DFT results

Compound; System; Theory; Remark; Result
unsupported 6-cation-layer (001) slab cleaved from ferroelectric o-HfO2 (Pca21); 1×2 slab, polar c axis, OH⁻ and H⁺ adsorbed on the positive and negative faces respectively, 2 of each per 52 Å² cell; r2SCAN on r2SCAN+rVV10 geometries; not checked against measurements; "surface energy γ (mean of both faces, relative to the crystal and free H2O at 0 K) 1.27 J m-2; ΔE vs. bulk m-phase (P21/c) and free H2O at 0 K 408.2 meV per cation; parent-crystal ΔE vs. bulk monoclinic (P21/c) 61.7 meV per cation"
amorphous Ga2O3; "Ga atom (neighbours O at 1.86, 1.88, 1.89, 1.93 and 2.06 Å; nearest metal Ga at 2.88 Å), quenched sample no. 2, free of defects"; LAK ΔSCF on r2SCAN geometries; "not checked against measurements; a learned potential made the glass"; Ga 2p BE shift vs. mean Ga BE of the defect-free film -0.21 eV
perovskite-type CaTiO3; (001) film clamped to the lattice of SrMoO3, space group Pmn21; DD-PBE0 on r2SCAN+rVV10 geometries; not checked against measurements; calculated E_gap 4.60 eV
gas-phase dissociative electron attachment e⁻ + SbEt2 → SbEt + C2H5⁻; -; r2SCAN-D4//ωB97X-D3(BJ); not checked against measurements; thermochemical threshold at 0 K 2.35 eV
amorphous In-Ga-Zn-O (In:Ga:Zn = 2:1:1); O atom (bonded to 3 Ga at 1.86 to 1.97 Å), quenched sample no. 2, free of defects; LAK on r2SCAN geometries; "such values missed their lab check; a learned potential made the glass"; oxygen-17 quadrupolar coupling C_Q 4.62 MHz
amorphous In-Ga-Zn-O (In:Ga:Zn = 1:1:2); "O vacancy holding two H (charge +1; as H2; the missing O was bonded to 2 In and 2 Zn; nearest metals In at 2.1 Å, Zn at 2.3 Å, In at 2.6 Å, Zn at 3.0 Å and Ga at 3.4 Å)"; hybrid DFT (HSE06); "not checked against measurements; a learned potential made the glass; it may ionize in a larger cell"; excess energy over the mean of the next higher and next lower charge states (positive means never the ground state) 1.68 eV
Si (silicon); substitutional S atom (SSi), lowest-energy configuration for each charge state; DFT (r2SCAN); -; elastic dipole P at charge +1, Fermi level at the valence band maximum, with Pij = P δij (positive for expansion of the host) 0.1 eV
bare W(110); ordered monolayer of the phosphonic acid C6H6F9O3P (R-PO(OH)2 → RPO3H* + ½ H2, R = 1H,1H,2H,2H-perfluorohexyl); r2SCAN+rVV10 on rev-vdW-DF2 geometries; "not checked against measurements; a small difference, which magnifies errors"; "reaction energy ΔEr per molecule inserted into the monolayer (from 2.36 to 2.83 molecules/nm², negative if downhill) -3.4 eV; reaction energy ΔEr per molecule inserted into the monolayer (from 2.83 to 3.54 molecules/nm², negative if downhill) -3.8 eV"
O-vacancy defect with 2 added H near the interface of amorphous SiO2 on amorphous InGaZnO4, model 2; z = 1.8 Å into amorphous SiO2, with z = 0 at interface 2; TASK; "one site in one model; shallow levels aren't counted; the passivant doesn't stay bonded at the defect; its depth differs with its charge"; "lowest-formation-energy charge state with the Fermi level at the valence band edge of amorphous InGaZnO4 4 e; stable charge state with the Fermi level at the conduction band minimum of a-InGaZnO4 0.00 e"
GaN with 16.7% cation-site La doping in the layered-hexagonal (h-BN-type) phase, layers held planar; +2% biaxial strain relative to the wurtzite phase's (0001) plane, one Ga40La8N48 SQS cell; HSE06 on r2SCAN+rVV10 geometries; this method missed its lab check; calculated E_gap (counting any defect levels) 2.27 eV
amorphous gallium zinc oxide with an atomic Ga:Zn ratio of 1:2; "Ga atom (with a share of the trapped electrons; neighbours O at 1.82, 1.96 and 1.97 Å; nearest metal Ga at 2.42 Å; 1.64 Å from the defect) at an O vacancy (charge 0; the missing O was bonded to 2 Ga and 2 Zn; nearest metals Ga at 1.6 Å, Ga at 1.7 Å, Zn at 2.6 Å, Zn at 2.8 Å and Zn at 3.3 Å)"; LAK on r2SCAN geometries; "such values missed their lab check; a learned potential made the glass; includes a lasting rearrangement of the glass; the sign means little, as η is near 1"; "⁷¹Ga quadrupolar coupling constant C_Q -20.3 MHz; asymmetry parameter η of the electric field gradient tensor 0.97"
F on O's site in amorphous InGaZnO4; at an O site originally bonded to Ga at 1.85 Å, Ga at 1.86 Å, Zn at 2.11 Å, Fermi level at the conduction band minimum, against ½F2 and ½O2; HISS; "a learned potential made the glass; not checked against measurements; one site in one model"; E_form, charge state +1 -0.79 eV